Computed values

When N on Al's site in wurtzite AlN in P63mc (charge -2, spin 1, about Cs symmetry, nucleus: Al with 4 N at 1.86 to 1.92 Å, 2.89 Å from the atom with the most spin) is calculated with hybrid DFT (HSE06), the ²⁷Al C_Q is 8.29 MHz, the EFG asymmetry parameter η is 0.37, the N↑ − N↓ in the atom's Voronoi cell is 0.033 electrons, the site-projected net spin of s character (PAW sphere) is 0.007 electrons, the l = 1 component of the spin population in the atom's PAW sphere is 0.013 electrons and the d-projected spin magnetization within the atom's PAW sphere is 0.006 electrons.

We ran r2SCAN on HSE06 geometries on a H interstitial complexed with Al-site Mg in α-Al2O3 in R-3c, no. 167 (charge +2, spin 1, about C1 symmetry, nucleus: Al with 6 O at 1.83 to 2.01 Å, 1.99 Å from the atom with the most spin) and found that its ²⁷Al C_Q is 5.11 MHz and its N↑ − N↓ in the atom's Voronoi cell is -0.011 electrons.